Calculated properties

K$_{2}$PbCr$_{2}$O$_{8}$ [R$\bar{3}$m]
functional: DFT (r2SCAN)
ab-plane hole mass: 5.8 m_0
c-axis hole mass m$_{h}$,c: 6.2 m_0

IrPd$_{3}$Ga$_{4}$ [R3]
functional: DFT (r2SCAN)
unscreened Drude ħω_p: 4.14 eV
minimum unscreened plasma energy over polarizations: 3.71 eV
energy of the lowest-lying plasmon: 17.86 eV
α$_{s}$ (opaque sample): 47 %
VLT (10 nm film): 24 %
width of the photon-energy range with hyperbolic dispersion: 0.00 eV

γ-MnS [P6$_{3}$mc]
functional: r²SCAN shifted to the HSE06 gap
photon energy at which the direct absorption coefficient reaches 1 μm⁻¹: 4.10 eV
theoretical optical absorption onset relative to E$_{g}$: 0.17 eV
photon energy at which the direct absorption coefficient reaches 10 μm⁻¹: 4.21 eV
direct optical absorption coefficient α at λ = 589 nm: 0.00 per μm
ideal PCE at 0.5 μm absorber thickness (direct transitions only): 0.0 %

Zr$_{2}$CrPd [P4/mmm]
functional: DFT (r2SCAN)
g(E$_{F}$): 0.70 per eV per atom

Ti2MoAl3 [Cmmm]
functional: DFT (r2SCAN)
3d-projected electron count per Ti site in the occupied bands: 3.0
E$_{F}$-referenced center of mass of the occupied Ti 3d partial DOS: -1.67 eV
4d-projected electron count per Mo site in the occupied bands: 5.5
E$_{F}$-referenced center of mass of the occupied Mo 4d partial DOS: -2.23 eV
3p-projected electron count per Al site in the occupied bands: 2.3
E$_{F}$-referenced center of mass of the occupied Al 3p partial DOS: -3.41 eV

(O2)Sb(Cl2)F6 [P-1]
functional: r²SCAN+rVV10
Pugh's ratio B/G: 2.86
longitudinal sound velocity: 2.51 km/s
v$_{t}$: 1.23 km/s
average speed of sound: 1.38 km/s
Debye temp.: 162 K
theoretical minimum κ$_{L}$: 0.43 W/(m·K)

AgAuF [P3m1]
functional: DFT (r2SCAN)
real part of the dielectric constant at a wavelength of 633 nm: 4.1
ε$_{2}$ at 633 nm: 6.3

BaSr$_{8}$ [I4/mmm]
functional: DFT (r2SCAN)
Ba local moment: 0.05 Bohr magnetons